1. InP, O on the P site complexed with N on the P site, charge -1, C1 but nearly Cs symmetry, local vibrational mode: the 4th highest of 5: DFT-r2SCAN kinetic energy distribution (KED) fraction for the O atom in the defect 0.88, modal KE fraction (In neighbour, 2.20 Å from defect O) 0.03, modal KE fraction (In neighbour, 2.18 Å from defect O) 0.02, displacement angle θ relative to ⟨110⟩ (defect O) 9 degrees
2. Ge, N on a lattice site complexed with C on a lattice site, at the measured lattice, charge -1, C3v symmetry, local vibrational mode: the 3rd highest of 3, shared by the defect's N and C: DFT-r2SCAN (remark: the cell may be too small) kinetic energy distribution (KED) fraction for the C atom in the defect 0.40, maximum kinetic energy distribution (KED) fraction among the 3 germanium atoms 1.95 Å from the defect's carbon 0.12, squared amplitude of the normalized mass-weighted eigenvector on a Ge atom 1.95 Å from the defect C, 2nd largest of 3 such values 0.12, fraction of the mode's kinetic energy on a Ge atom 1.95 Å from the defect's C atom (3rd largest fraction among 3 such atoms) 0.12, kinetic energy distribution (KED) fraction for the N atom in the defect 0.10, maximum kinetic energy distribution (KED) fraction among the 3 germanium atoms 1.95 Å from the defect's nitrogen 0.02
3. GaN, P on the N site complexed with Ca on the Ga site, charge 0, C3v symmetry, local vibrational mode: the highest of 2, 2-fold degenerate, in a phonon gap: DFT-r2SCAN kinetic energy distribution (KED) fraction for the P atom in the defect 0.73, maximum kinetic energy distribution (KED) fraction among the 3 gallium atoms 2.21 Å from the defect's phosphorus 0.08, squared amplitude of the normalized mass-weighted eigenvector on a Ga atom 2.21 Å from the defect P, 2nd largest of 3 such values 0.08, fraction of the mode's kinetic energy on a Ga atom 2.21 Å from the defect's P atom (3rd largest fraction among 3 such atoms) 0.08
4. 4H-SiC [P63mc], Ti on Si's site next to interstitial O, 4H polytype, charge +1, Cs symmetry, local vibrational mode: the highest of 2, mainly a stretch of C-O: DFT-r2SCAN fractional contribution to the mode kinetic energy from a C neighbour 1.37 Å away from the O of the defect 0.53, kinetic energy distribution (KED) fraction for the O atom in the defect 0.44, angle between the c axis and the displacement of the defect O atom 83 degrees